Calculated properties

## gaseous SiBr4, name: silicon tetrabromide
ωB97X-D3(BJ) results
ZPE correction: 0.149 eV
harmonic wavenumber of the lowest-frequency vibration: 87 cm⁻¹
highest ν_harm: 519 cm⁻¹

## diamond-cubic Ge [Fd-3m], Cu on Ge's site, in its lowest form at each charge
r²SCAN results
remark: the spin is unsure
(0/−1) acceptor level above the valence band: 0.04 eV
pressure dependence of the (0/-1) level above EV, d(ET − EV)/dP: -4 meV/GPa
pressure coefficient of the (0/-1) transition level relative to the conduction band, as depth below the CBM: 50 meV/GPa
measured: Ge (Fd-3m): defect level above the valence band 0.041 eV (for Cu, acceptor)

## amorphous InGaZnO4 of low density (5.53 g/cm³), Zn atom (neighbours O at 1.90, 2.05, 2.24 and 2.30 Å; H at 1.66 Å; nearest metal In at 3.07 Å; 1.66 Å from the defect) at interstitial H (charge -1; as H on metal; nearest metals Zn at 1.7 Å, In at 1.9 Å, Zn at 3.0 Å, Ga at 3.3 Å and Ga at 3.5 Å)
r²SCAN results
remark: not checked against measurements; a learned potential made the glass; usually not the lowest form at this charge; without the cell's charged background, about 0.2 eV higher per unit of positive charge; with the core hole its sign may differ
initial-state Zn 1s core-level binding energy shift relative to the Zn average in the defect-free film: 0.34 eV
change in the atom's initial-state Zn 1s binding energy on introducing the defect: 0.12 eV

## (0001) surface of β-Si3N4 bearing 6.0 Si-H bonds and 6.0 NH groups per square nanometer, reaction N-H* + HfCl4 → N-HfCl3* + HCl, 1.50 nm² cell, gas at 10 Pa
transition-state theory on rev-vdW-DF2//r2SCAN+rVV10 results
remark: this method missed its lab check on sticking probabilities; a lower path may exist; with estimated vibrations
log10 of the net rate per site in s⁻¹ at 150 °C, ignoring competing reactions: -20.7
log10 of the net rate per site in s⁻¹ at 250 °C, ignoring competing reactions: -16.9
log10 of the net rate per site in s⁻¹ at 350 °C, ignoring competing reactions: -14.4
log10 of the net rate per site in s⁻¹ at 450 °C, ignoring competing reactions: -12.5